First-principles data

Crystal	Space group	System	experiment	Theory	Remark	Result
ScZr	P-6m2	-	-	DFT-r2SCAN	-	net spin moment 0.1 μ_B/atom
rhombohedral calcium vanadium oxide CaVO₂	R3̄m	-	-	r²SCAN+U	without scattering by spins	BTE-calculated LTC along the a axis at 300 K using r2SCAN+U 33.08 W/(m·K); lattice thermal conductivity along the b axis at 300 K (BTE, r2SCAN+U) 33.08 W/(m·K); κL along c at 300 K (r2SCAN+U, phonon BTE) 26.99 W/(m·K); largest principal value of the r2SCAN+U BTE lattice thermal conductivity tensor at 300 K 33.08 W/(m·K); κl,avg (300 K, isotopically pure, BTE, r²SCAN+U) 31.82 W/(m·K)
orthorhombic MgGaSbSe	Pmn2₁	donors: 5, acceptors: 5, bias: 0.3	-	HSE06 with spin-orbit coupling	-	calculated offset of the lowest direct gap above the band gap 0.02 eV; electron density-of-states effective mass on the n side 0.49 m_0
hexagonal intermetallic ErHg₂	P6/mmm	-	-	DFT-r2SCAN	-	bulk modulus B 77 GPa
tetragonal intermetallic Fe₄Pd₃Au	I4/mmm	-	-	DFT-r2SCAN	-	theoretical density 10.97 g/cc; energy above the lowest-energy combination of other phases 44 meV per atom; cohesion energy 4.37 eV/atom; electronic density of states at the Fermi level N(EF) 0.58 per eV per atom
rhombohedral K₃C₄S	R3̄m	-	-	r²SCAN+rVV10	-	lowest of the three principal plasma energies 0.00 eV; plasma frequency anisotropy ωp,mid/ωp,max along the principal axes 1; α_sol (flat surface) 66 %; daylight transmittance at a film thickness of 10 nm 93 %; Q_LSP (−ε′/ε″) at 1064 nm 1.35; reflectivity R(λ = 1064 nm) 64 %
orthorhombic barium indium oxide BaInO	Pmma	-	-	DFT-r2SCAN	-	E_f -1.8 eV/atom
Mg4NbRh5	P4/m	-	-	DFT-r2SCAN	-	G-modulus 69 GPa; tensile modulus 179 GPa
trigonal Al₆Si₆B₇N₇Se₆	P3	-	-	r²SCAN+rVV10	-	calculated VBM–CBM gap 1.8 eV
pyrochlore Dy₂Sn₂O₇	-	-	-	DFT-HSE06	without spin-orbit coupling	valence-band Nv*K* at the HSE06 level 3.7; smallest eigenvalue of the HSE06 hole effective mass tensor 1.79 m_0; HSE06 hole effective mass along the heaviest direction 1.79 m_0; min[E_VB1(k) − E_VB2(k)] for the top two valence bands near the VBM (HSE06) 0.00 eV; assured valence-band Fermi surface complexity factor Nv*K* from HSE06 3.7; assured valence-band density of states effective mass at the HSE06 level 4.24 m_0
MgB2O4	I-4	-	-	DFT-r2SCAN	-	theoretical density 3.16 g/cc; energy above the lowest-energy combination of other phases 50 meV per atom; cohesion energy 6.35 eV/atom
orthorhombic manganese ruthenium aluminum boride Mn₅RuAl₃B₆	Amm2	-	-	DFT-r2SCAN	-	E_f -0.4 eV/atom
trigonal Sc₃As₂Te	P3̄m1	-	-	DFT-PBEsol	-	bulk modulus B 84 GPa
hexagonal hafnium osmium germanide Hf₅OsGe₃	P6₃/mcm	(101̄0) face	-	DFT-PBEsol	-	specific surface energy 1.3 J/m2
tetragonal ThSiO₄	I4₁/a	gap: HSE06, wavelength: 589, thickness: 500	ThSiO4 (tetragonal, I41/amd): refractive index = 1.8 (single value listed)	an independent-particle absorption spectrum (r²SCAN, shifted to HSE06's gap)	-	calculated absorption onset relative to the band gap 0.10 eV; RI at 589 nm 1.90; double refraction for 589 nm light 0.017
orthorhombic magnesium beryllium telluride MgBe₃Te₄	Pmn2₁	-	-	HSEsol	-	net spin moment 0.0 μ_B/atom